First-principles data

crystal, symmetry, theory, remark, result, experimental value
hexagonal Cs₂KPdAu intermetallic, P6₃/mmc, DFT-PBE, -, computed direct band gap 0.69 eV, -
rhombohedral Ba1 Cs1 La3 S1 Sb2 Se1 Te1, R3m, DFT-HSE06, -, computed direct band gap 1.23 eV; ρ 5.28 g/cc; E_hull (compound itself excluded from the hull) 76 meV/atom, -
K2AuSb, Cmcm, DFT-HSE06, -, computed direct band gap 1.59 eV, -
orthorhombic Pb1 S3 Te1, Pnma, DFT-HSE06, -, computed direct band gap 1.06 eV, -
Cu2WS4, I-42m, DFT-HSE06, -, computed direct band gap 2.86 eV; ρ 4.20 g/cc; E_hull (compound itself excluded from the hull) 11 meV/atom, -
KErO2, R-3m, DFT-HSE06, 4f levels left out, computed direct band gap 5.84 eV, -
orthorhombic vanadium antimonate (VSbO₄), Cmmm, DFT-HSE06, -, computed direct band gap 2.63 eV, -
triclinic Br1 Re3 S1 Se3, P1̄, DFT-HSE06, -, computed direct band gap 1.79 eV, -
RbTlTeBr6, F-43m, DFT-HSE06, -, computed direct band gap 2.70 eV, -
rhombohedral TlBiCdTe₃ (thallium bismuth cadmium telluride), R3m, DFT-HSE06, -, computed direct band gap 1.14 eV, -
rhombohedral thallium(I) oxide (Tl₂O), R3̄m, DFT-HSE06, -, computed direct band gap 1.13 eV, -
cubic Rb₂PbZnF₆ (rubidium lead zinc fluoride), Fm3̄m, DFT-HSE06, -, computed direct band gap 6.27 eV; ρ 5.20 g/cc; E_hull (compound itself excluded from the hull) 19 meV/atom, -
orthorhombic CaSm₂BeO₅ (calcium samarium beryllium oxide), Pnma, DFT-HSE06, 4f levels left out, computed direct band gap 4.54 eV, -
tetragonal lutetium tellurate (Lu₂TeO₆), P4₂/mnm, DFT-HSE06, -, computed direct band gap 4.70 eV; ρ 8.10 g/cc; E_hull (compound itself excluded from the hull) 52 meV/atom, -
CeRhAs, Pnma, DFT-HSE06, -, computed direct band gap 0.62 eV, -
orthorhombic Ra₂ZnSb₂ (radium zinc antimonide), Ibam, DFT-HSE06, -, computed direct band gap 1.10 eV, -
monoclinic ferric oxide (Fe₂O₃), C2/c, HSE06+D3, -, computed direct band gap 3.39 eV; ρ 4.92 g/cc, "Fe2O3 (corundum, R-3c): smallest direct gap = 2.58 eV (photoelectrochemical spectral response); Fe2O3 (haematite (α), R-3c): density = 5.3 g/cm³"
LiGaSiS4, I-4, HSEsol, -, computed direct band gap 4.06 eV; ρ 2.74 g/cc, "LiGaSiS4 (monoclinic): density = 2.565 g/cm³ (single crystal, calculated from X-ray cell)"
TaI2Br3, C2/m, DFT-HSE06, -, computed direct band gap 2.35 eV, -
Rb2SnO3, Cmcm, DFT-HSE06, -, computed direct band gap 4.01 eV, -
trigonal Li₃LaP₂ (lithium lanthanum phosphide), P3̄m1, DFT-HSE06, -, computed direct band gap 1.46 eV, -
tetragonal bismuth zinc titanate (Bi₂ZnTiO₆), P4mm, HSE06+D3, -, computed direct band gap 3.32 eV; ρ 7.96 g/cc; E_hull (compound itself excluded from the hull) 74 meV/atom, -
monoclinic Li₂AuCl₃ (lithium gold chloride), P2/c, r2SCANh, -, computed direct band gap 3.72 eV; computed band gap with SOC 3.39 eV; ρ 4.50 g/cc; E_hull (compound itself excluded from the hull) 17 meV/atom, -
trigonal Li₅Cu₃S₄ (lithium copper sulfide), P3m1, r2SCANh, -, computed direct band gap 2.42 eV; ρ 3.51 g/cc; E_hull (compound itself excluded from the hull) 58 meV/atom, -